Compound, Symmetry, System, Method, Remark, Migration barrier for diffusion within the (010) plane (without zero-point energy) [eV], Migration barrier for diffusion within the (010) plane (with zero-point energy from r2SCAN) [eV]
orthorhombic TiSi2 (titanium disilicide), "Cmcm, #63", "Ar_i migration, Ar kicks out Si and takes its lattice site en route", r2SCAN+rVV10 on rescaled r2SCAN geometries, "not checked against measurements; the lowest interstitial has a host atom off its site, which may take a high barrier to reach; the small cell strains the interstitial, raising its energy; the small cell strains the saddle, raising its energy; the barrier within one plane is at rougher settings; one hop wasn't confirmed by a DFT saddle, so a barrier may be higher; a lower path may have been missed; reaching this path from the most stable site may cost more", 1.04, 1.03